r²SCAN with HSE06's shift gives amorphous Si0.72Y0.23Al0.05O0.87N0.66 (remark: a learned potential made the glass) a calculated optical band gap E_g from the Tauc plot of 4.92 eV and a n at 633 nm of 1.864.

r²SCAN with HSE06's shift predicts that amorphous Hf0.71Lu0.18Zr0.11O0.76N0.76 (remark: a learned potential made the glass) has a calculated optical band gap E_g from the Tauc plot of 3.14 eV and a n at 633 nm of 2.445.

r²SCAN with HSE06's shift gives amorphous Ge36S50Se14 (remark: a learned potential made the glass; this method failed a lab check: Tauc gap, between like materials) a calculated optical band gap E_g from the Tauc plot of 2.08 eV.

r²SCAN with HSE06's shift predicts that amorphous Si0.67Ca0.19Ba0.14O0.54N0.75 (remark: a learned potential made the glass) has a calculated optical band gap E_g from the Tauc plot of 4.59 eV and a n at 633 nm of 1.869.

r²SCAN with HSE06's shift predicts that amorphous TiO2-doped ZrO2 (14 mol% TiO2) (remark: a learned potential made the glass) has a calculated optical band gap E_g from the Tauc plot of 4.55 eV and a n at 633 nm of 2.196.

r²SCAN with HSE06's shift gives amorphous Hf61La39 oxide (remark: a learned potential made the glass) a calculated optical band gap E_g from the Tauc plot of 5.47 eV and a n at 633 nm of 2.073.

r²SCAN with HSE06's shift predicts that amorphous HfO2-Lu2O3 (molar ratio 72.6:27.4) (remark: a learned potential made the glass) has a calculated optical band gap E_g from the Tauc plot of 5.41 eV and a n at 633 nm of 2.046.

r²SCAN with HSE06's shift gives amorphous As45S50Se5 (remark: a learned potential made the glass; this method failed a lab check: Tauc gap, between like materials) a calculated optical band gap E_g from the Tauc plot of 1.85 eV.

r²SCAN with HSE06's shift predicts that amorphous Ga42Si30W20In8 oxide (remark: a learned potential made the glass) has a calculated optical band gap E_g from the Tauc plot of 4.53 eV and a n at 633 nm of 1.722.

r²SCAN with HSE06's shift gives amorphous HfO2-Lu2O3 (molar ratio 73.4:26.6) (remark: a learned potential made the glass) a calculated optical band gap E_g from the Tauc plot of 5.45 eV and a n at 633 nm of 2.056.

r²SCAN with HSE06's shift gives amorphous Te45S36Si14Ge5 (remark: a learned potential made the glass; this method failed a lab check: Tauc gap, between like materials) a calculated optical band gap E_g from the Tauc plot of 1.00 eV.

r²SCAN with HSE06's shift gives amorphous Ag23As23S54 (remark: a learned potential made the glass; this method failed a lab check: Tauc gap, between like materials) a calculated optical band gap E_g from the Tauc plot of 1.72 eV.

r²SCAN with HSE06's shift predicts that amorphous TiO2-Ta2O5-BaO (molar ratio 67.5:25:7.5) (remark: a learned potential made the glass) has a calculated optical band gap E_g from the Tauc plot of 4.16 eV and a n at 633 nm of 2.240.

r²SCAN with HSE06's shift predicts that amorphous Al0.6Si0.2Y0.2O0.97N0.42 (remark: a learned potential made the glass) has a calculated optical band gap E_g from the Tauc plot of 4.90 eV and a n at 633 nm of 1.847.

r²SCAN with HSE06's shift predicts that amorphous SiO2-Y2O3-Al2O3 (molar ratio 68.4:23:8.6) (remark: a learned potential made the glass) has a calculated optical band gap E_g from the Tauc plot of 6.34 eV and a n at 633 nm of 1.711.

r²SCAN with HSE06's shift predicts that amorphous Bi66Al9Te25 oxide (remark: a learned potential made the glass) has a calculated optical band gap E_g from the Tauc plot of 3.31 eV and a n at 633 nm of 2.281.

r²SCAN with HSE06's shift gives amorphous ZrO2-PbO-TiO2 (molar ratio 50:27:23) (remark: a learned potential made the glass) a calculated optical band gap E_g from the Tauc plot of 3.76 eV and a n at 633 nm of 2.291.

r²SCAN with HSE06's shift predicts that amorphous As38S33Se29 (remark: a learned potential made the glass; this method failed a lab check: Tauc gap, between like materials) has a calculated optical band gap E_g from the Tauc plot of 1.89 eV.

r²SCAN with HSE06's shift predicts that amorphous Te30Ge28As22Sb20 (remark: a learned potential made the glass; this method failed a lab check: Tauc gap, between like materials) has a calculated optical band gap E_g from the Tauc plot of 0.311 eV.

r²SCAN with HSE06's shift predicts that amorphous Si71Al29 oxynitride with 40% N (remark: a learned potential made the glass) has a calculated optical band gap E_g from the Tauc plot of 5.28 eV and a n at 633 nm of 1.743.

r²SCAN with HSE06's shift gives amorphous SiO2-K2O-P2O5 (molar ratio 66.7:19.3:14) (remark: a learned potential made the glass) a calculated optical band gap E_g from the Tauc plot of 6.82 eV and a n at 633 nm of 1.487.

r²SCAN with HSE06's shift predicts that amorphous B0.64Si0.19Al0.17O0.64N0.64 (remark: a learned potential made the glass) has a calculated optical band gap E_g from the Tauc plot of 4.76 eV and a n at 633 nm of 1.738.

r²SCAN with HSE06's shift gives amorphous Sb57Se28Ge10S5 (remark: a learned potential made the glass; this method failed a lab check: Tauc gap, between like materials) a calculated optical band gap E_g from the Tauc plot of 0.351 eV.

r²SCAN with HSE06's shift gives amorphous Ta52Ba30Te18 oxide (remark: a learned potential made the glass) a calculated optical band gap E_g from the Tauc plot of 4.29 eV and a n at 633 nm of 1.968.